Formula; Symmetry; System; Method; Remark; Substitutional energy [eV]
HfO5Y2; C2/c, no. 15; substitutional Ta impurity at the Hf site, 1 of 4 replaced; MACE-MPA-0+D3(BJ) (machine-learned potential); -; 2.18
Au7InSb2Sn2; Fmmm, no. 69; substitutional Zn impurity at the Au site (6-fold site), 1 of 14 replaced; rev-vdW-DF2; doubtful: it includes the strain energy of another functional's geometry; 0.20
δ′-dititanium nitride; -; substitutional Se impurity at the N site, 1 of 10 replaced; HSE06; -; 5.07
MgO4V2; P3m1, no. 156; substitutional Mn impurity at the vanadium site (site 6 of 6), 1 of 12 replaced; r²SCAN; -; 0.73
CSc5Se4; I4/m, no. 87; substitutional I impurity at the Se site, 1 of 12 replaced; r²SCAN; -; 2.60
gamma-TiAl; P4/mmm; Ag substituting for Al, 1 in 16; GGA-PBEsol; -; 0.74
AgSbTe2 (silver antimony telluride); I41/amd, no. 141; substitutional Ge impurity at the Sb site, 1 of 8 replaced; r2SCAN+rVV10; -; 0.11
X1-lutetium oxyorthosilicate; -; substitutional Na impurity at the Lu site (site 2 of 2), 1 of 8 replaced; r2SCAN+D3(BJ); -; 9.48